Calculated properties

1. ordered Ga0.5Al0.5As0.25P0.75 in Pm, #6: SCAN (remark: doubtful: it includes the strain energy of another functional's geometry) energy of mixing from GaAlAs2 and GaAlP2 in the Pmn21 structure -0.147 meV/atom